Computed values

According to HSE06 + Boltzmann transport with a constant mean free path, A15 IrV3 in Pm-3n (geometry optimized at the r²SCAN level) (remark: not checked against measurements) has a transverse orbital magnetoresistance ratio averaged over three axes for field times mean free path of 100 T nm of 2.2 %, a transverse orbital magnetoresistance ratio averaged over three axes for field times mean free path of 1000 T nm of 57 %, an orbital LMR at B × MFP = 100 T nm (mean of three axes) of 0.15 % and an orbital LMR at B × MFP = 1000 T nm (mean of three axes) of 2.8 %.

At the LAK + Boltzmann transport level, CaSi2(10-11)-Si (R-3m), flat clean surface (as-cut d_12 = 1.02 Å, second layer (Si), 1x1 surface unit cell) (remark: the same calculation in r2SCAN missed its lab check on pure metals) shows a surface diffuseness 1 − p (0 = fully specular) of 0.329, a direction-averaged (ρ − ρ_bulk)·d per surface of a thick film of 37.81 μΩ cm nm, a (ρ_film − ρ_0)·t/2 for a thick film with two identical surfaces, j ∥ [1-210] of 46.37 μΩ cm nm, a (ρ_film − ρ_0)·t/2 for a thick film with two identical surfaces, j ∥ [10-1-2] of 29.34 μΩ cm nm, a 1 - p, unrelaxed (0 for a specular surface) of 0.253 and a slope of film resistivity versus inverse thickness per surface, thick-film limit, if surface scattering were fully diffuse of 114.85 μΩ cm nm.

According to DFT-PBEsol, Bi-doped monoclinic HfO2 (P21/c) with Bi on 12.5% of cation sites and charge-compensating vacancies on 3.12% of O sites (relaxed lattice parameters and positions (zero stress), one Hf28Bi4O62 SQS, no configurational averaging) has a mean static k value at fixed strain of 20.4, a smallest principal value of ε_r^S (static) of 17.0, an intermediate principal clamped static permittivity ε^S of 20.5 and a largest principal static ε_r at constant strain of 23.6.

According to optB88-vdW//rev-vdW-DF2, H* + TaI2* → HI* + TaI* on Si-terminated TaSi2(10-12) (remark: this method puts whole depositions too far uphill; the surface itself rearranges) has an energy change of the surface reaction, each species adsorbed on its own of 1.53 eV.